compound & symmetry & case & method & result & experiment \\
\hline
calcium zirconium phosphide (CaZrP2) & R-3m & - & DFT-r2SCAN & mass per unit volume 3.77 g/cm^3; formation energy with respect to competing phases -62 meV/atom; cohesion energy 5.12 eV atom⁻¹; DOS at the Fermi level 0.11 per eV per atom & - \\
Zn3MoN4 & Pmn21 & (010) surface & DFT-r2SCAN & IP 5.54 eV & - \\
perovskite BiInO3 & Pna21 & - & r²SCAN+rVV10 & net magnetic moment μ 0.00 μB/atom & - \\
face-centered cubic Co & - & (211) surface plane & DFT-r2SCAN & workfunction 4.61 eV & Co (fcc, Fm-3m): work function = 5 eV \\